| crystal | case | method | remark | change in transition-state energy from the clean surface, with both energies relative to the gas [eV] |
|---|---|---|---|---|
| elementary step H₂* → 2 H* on the Co/Si-terminated (100) surface of CoSi bearing 17.9 preadsorbed H per nm² | supercell area of 1.17 nm² | optB88-vdW//rev-vdW-DF2 | the same calculation in rev-vdW-DF2 missed its lab check on clean surfaces' barriers; getting through the layer probably has a higher barrier; it binds differently on the clean surface | 0.28 |
| SiHCl₃* → SiHCl₂* + Cl* on the Si-terminated C54 TiSi₂(111) surface with 10.3 Cl/nm² preadsorbed | supercell area of 1.36 nm² | RPBE//rev-vdW-DF2 | the layer has a lower arrangement that the search missed; the surface itself rearranges; counts from the reactant's rearranged layer; the top may be too high, as its layer is in a higher form than the reactant's; may include a further rebuilding of the surface; the clean surface's value is doubtful | 2.30 |
| the reaction RuCp2* → Ru(Cp)* + (Cp)* on Al-terminated RuAl(100) precovered with 22.3 Ru per nm² | 1.61 nm² cell | r2SCAN+rVV10//rev-vdW-DF2 | the same calculation in rev-vdW-DF2 missed its lab check on clean surfaces' barriers; may include the slab's own magnetism; the program warned about an electronic state; the search may have missed a lower arrangement of the layer; it binds differently on the clean surface; the clean surface's value is doubtful | -7.12 |
| reaction TiCpCl3* → Ti(cyclo[CCHCHCHCH])Cl3* + H* on Al-terminated γ-TiAl(110) precovered with 5.8 C2H5 per nm² | supercell area of 1.37 nm² | r2SCAN+rVV10//rev-vdW-DF2 | the same calculation in rev-vdW-DF2 missed its lab check on clean surfaces' barriers; the surface itself rearranges; may include a further rebuilding of the surface; the slab's lower magnetic state isn't used; it binds differently on the clean surface | 2.05 |
| reaction HCOOH* → CHOH* + O* on Ru(101̄5) precovered with 1.2 DMPD per nm² | 1.69 nm² cell, dmpd: 2,4-dimethylpentadienyl | r2SCAN+rVV10//rev-vdW-DF2 | the same calculation in rev-vdW-DF2 missed its lab check on clean surfaces' barriers; the clean surface was searched harder than the layer; the clean surface's cell may differ in width | 0.18 |
| reaction MoH2Cp2* + H* → MoHCp2* + H2* on Si-terminated tetragonal MoSi2(112) precovered with 7.3 H per nm² | supercell area of 1.65 nm² | r2SCAN+rVV10//rev-vdW-DF2 | the same calculation in rev-vdW-DF2 missed its lab check on clean surfaces' barriers; the clean surface's value is doubtful; the clean surface's cell may differ in width | 0.27 |
| reaction Ir(CH2CHCHCH2)(Cp)* + O* → Ir(CH2CHCHCH2)* + cyclo[CH(O)CHCHCHCH]* on Ir(211) precovered with 7.7 O per nm² | supercell area of 1.82 nm² | r2SCAN+rVV10//rev-vdW-DF2 | the same calculation in rev-vdW-DF2 missed its lab check on clean surfaces' barriers; the path's real top is probably higher; the clean surface's value is doubtful; the clean surface was searched harder than the layer; only an estimate, as no saddle converged; the clean surface's cell may differ in width; it binds differently on the clean surface | 4.35 |
| formation of Mo(PF₃)₅* and PF₃* from Mo(PF₃)₆* on molybdenum (110) precovered with NH at an areal density of 6.8 × 10¹⁴ cm⁻² | supercell area of 1.75 nm² | RPBE//rev-vdW-DF2 | only an estimate, as no saddle converged; the clean surface's value is doubtful | -0.46 |
| elementary step Si₂H₆(ads) + F(ads) → SiH₃SiH₂(ads) + HF(ads) on Si-terminated TaSi₂(101̄2) at a precoverage of 15.7 F nm⁻² | supercell area of 1.53 nm² | optB88-vdW//rev-vdW-DF2 | the same calculation in rev-vdW-DF2 missed its lab check on clean surfaces' barriers; the layer has a lower arrangement that the search missed; the surface itself rearranges; the layer rearranges into a lower form than its reference; the search may have missed a lower arrangement of the layer; may include a further rebuilding of the surface; it binds differently on the clean surface | 0.92 |
| CH₃OH* → CH₃O* + H* step on an Rh(111) slab with 2.5 Me-amd per nm² already adsorbed | 1.57 nm² cell, Me-amd: N,N'-dimethylacetamidinate | rev-vdW-DF2 | this method missed its lab check on clean surfaces' barriers; it binds differently on the clean surface; the clean surface's cell may differ in width | -0.14 |
| reaction SiH₃CH₃* → CH₃* + SiH₃* on Si-terminated tetragonal WSi₂(112) precovered with 12.9 O per nm² | supercell area of 1.24 nm² | r2SCAN+rVV10//rev-vdW-DF2 | the same calculation in rev-vdW-DF2 missed its lab check on clean surfaces' barriers; the surface itself rearranges; the layer rearranges into a higher form than its reference, and a lower one may exist; may include a further rebuilding of the surface; it binds differently on the clean surface | 1.92 |
| the reaction Si2Cl6* → 2 SiCl3* on Si-terminated NbSi2(10-12) precovered with 3.3 N(CH3)2 per nm² | 1.53 nm² cell | r2SCAN+rVV10//rev-vdW-DF2 | the same calculation in rev-vdW-DF2 missed its lab check on clean surfaces' barriers; the surface itself rearranges; the layer rearranges into a higher form than its reference, and a lower one may exist; the search may have missed a lower arrangement of the layer; a lower path, on which other bonds change too, may exist; the clean surface's value is doubtful; only an estimate, as no saddle converged; it binds differently on the clean surface | 1.51 |
| AlCl₃* → AlCl₂* + Cl* on Br-precovered Al/Sc-terminated Al₃Sc(111) (7.7 Br/nm²) | supercell area of 1.16 nm² | r2SCAN+rVV10//rev-vdW-DF2 | the same calculation in rev-vdW-DF2 missed its lab check on clean surfaces' barriers; the saddle has no imaginary mode on a rigid slab; it binds differently on the clean surface | 2.18 |
| AlI₃* → AlI₂* + I* on Cl-precovered Al/Ir-terminated IrAl(110) (7.8 Cl/nm²) | supercell area of 1.02 nm² | RPBE//rev-vdW-DF2 | the barrier may be too high, as the path starts above the reactants' lowest state; the saddle is mainly another motion than the bond's breaking; it binds differently on the clean surface | 3.21 |
| the reaction SiH3Cl* → SiH2Cl* + H* on Si-terminated CoSi2(111) precovered with 1.3 iPr-amd per nm² | 1.49 nm² cell, iPr-amd: N,N'-diisopropylacetamidinate | rev-vdW-DF2 | this method missed its lab check on clean surfaces' barriers; the clean surface's cell may differ in width; DFT didn't follow the whole path; the clean surface's value is doubtful; it binds differently on the clean surface | 0.15 |
| the reaction AlH(CH3)2* → Al(CH3)2* + H* on Al-terminated Al3Ti(110) precovered with 8.6 Br per nm² | 1.4 nm² cell | optB88-vdW//rev-vdW-DF2 | the same calculation in rev-vdW-DF2 missed its lab check on clean surfaces' barriers; the layer has a lower arrangement that the search missed; the surface itself rearranges; counts from the reactant's rearranged layer; may include a further rebuilding of the surface; a lower path, on which other bonds change too, may exist; it binds differently on the clean surface | 0.44 |